Computed values

r2SCAN gives TiV2P (Cmcm) a λ$_{dip}$ (reflectance) of 430 nm and a dip reflectivity R$_{dip}$ of 51 %. r2SCAN+rVV10 gives Tl$_{2}$CuAuSe$_{4}$ (No. 82) a λ$_{dip}$ (reflectance) of 440 nm and a dip reflectivity R$_{dip}$ of 22 %. r2SCAN predicts that Y$_{3}$Mg$_{3}$RhAu$_{2}$ (No. 189) has a λ$_{dip}$ (reflectance) of 400 nm and a dip reflectivity R$_{dip}$ of 45 %. r2SCAN predicts that V$_{2}$W$_{3}$Al (No. 12) has a λ$_{dip}$ (reflectance) of 480 nm and a dip reflectivity R$_{dip}$ of 52 %. r2SCAN gives BaRhAs2 (Fmm2) a λ$_{dip}$ (reflectance) of 430 nm and a dip reflectivity R$_{dip}$ of 36 %. r2SCAN gives RhBiSb (P21/c) a λ$_{dip}$ (reflectance) of 650 nm and a dip reflectivity R$_{dip}$ of 53 %. r2SCAN predicts that BaTiPt (No. 129) has a λ$_{dip}$ (reflectance) of 400 nm and a dip reflectivity R$_{dip}$ of 34 %. r2SCAN predicts that La3Mg2Pd4 (C2/m) has a λ$_{dip}$ (reflectance) of 410 nm and a dip reflectivity R$_{dip}$ of 40 %. r2SCAN predicts that La2NiPtN (P4/mmm) has a λ$_{dip}$ (reflectance) of 420 nm and a dip reflectivity R$_{dip}$ of 37 %. r2SCAN predicts that ZrRuPdIn (No. 216) has a λ$_{dip}$ (reflectance) of 410 nm and a dip reflectivity R$_{dip}$ of 43 %. r2SCAN predicts that Sr$_{3}$Ag$_{4}$Au$_{2}$ (No. 12) has a λ$_{dip}$ (reflectance) of 750 nm and a dip reflectivity R$_{dip}$ of 49 %. r2SCAN predicts that Zn$_{9}$GaAl$_{2}$ (No. 123) has a λ$_{dip}$ (reflectance) of 530 nm and a dip reflectivity R$_{dip}$ of 74 %. r2SCAN predicts that Ba2PtSn3 (Fmmm) has a λ$_{dip}$ (reflectance) of 450 nm and a dip reflectivity R$_{dip}$ of 37 %. r2SCAN gives CaRhSi$_{3}$ (No. 107) a λ$_{dip}$ (reflectance) of 510 nm and a dip reflectivity R$_{dip}$ of 45 %. r2SCAN predicts that CuSnAs$_{2}$ (No. 31) has a λ$_{dip}$ (reflectance) of 480 nm and a dip reflectivity R$_{dip}$ of 35 %. r2SCAN predicts that Ti4IrGa (C2/m) has a λ$_{dip}$ (reflectance) of 410 nm and a dip reflectivity R$_{dip}$ of 49 %.